Formula	Space group	System	Theory	E_vac − EF [eV]
CaAg2Zn2 (100)	I4/mmm	slab thickness = 6.2 Å	r²SCAN	3.64
SrCaAg2 (110)	P4/mmm	slab thickness = 8.0 Å	r²SCAN	2.72